{"compound": "a-SiO₂ (4.1 OH/nm²)", "system": "C atom (in a molecule with no bond to the surface; bonded to N and 3 C) of intact adsorbed tBuNH2, coverage 0.69 × 10¹⁴ cm⁻²", "method": "HSE06 ΔSCF on r2SCAN+rVV10 geometries", "remark": "not checked against measurements; one small patch, and a learned potential made the glass; the surface is metastable, as it has a lower form; at best metastable, as a reacted form is lower", "core-level C 1s binding-energy shift (relative to C bonded to N and 3 C in gaseous tBuNH2) [eV]": -0.03}
{"compound": "bare β-Si3N4(0001)", "system": "C atom (in C5HF6O2; bonded to 3 F and C; one of 2 alike) of reacted hexafluoroacetylacetone (enol) (split into C5HF6O2 (on N and Si) and H (on N)), coverage 0.67 per nm²", "method": "HSE06 ΔSCF on r2SCAN+rVV10 geometries", "remark": "not checked against measurements; the surface is metastable, as it has a lower form; other products may be lower", "C 1s binding energy shift referenced to gas-phase 1,1,1,5,5,5-hexafluoro-2,4-pentanedione (C bonded to 3 F and C), mean over 2 such atoms [eV]": -1.84}
{"compound": "hydroxylated m-HfO₂(-111) slab with 2.3 singly coordinated and 2.3 bridge-bonded OH groups per nm² of surface", "system": "C atom (bonded to 3 H and Al, and to Hf of the surface) of intact adsorbed AlMe2(OiPr), coverage 0.76 × 10¹⁴ cm⁻²", "method": "PBEsol ΔSCF on r2SCAN+rVV10 geometries", "remark": "not checked against measurements", "core-level C 1s binding-energy shift (relative to C bonded to 3 H and Al in gaseous AlMe2(OiPr), 1.95 Å from its heavy neighbour) [eV]": -1.52}
{"compound": "bare Cu(111)", "system": "C atom (bonded to 3 H and C; one of 6 alike) of intact adsorbed 2,2,6,6-tetramethyl-3,5-heptanedione (enol), coverage 0.67 per nm²", "method": "PBEsol ΔSCF on r2SCAN+rVV10 geometries", "remark": "not checked against measurements", "core-level C 1s binding-energy shift (relative to C bonded to 3 H and C in gaseous Hthd, a mean over 6 such atoms, after adding the adsorbate-free surface's work function) [eV]": -0.88}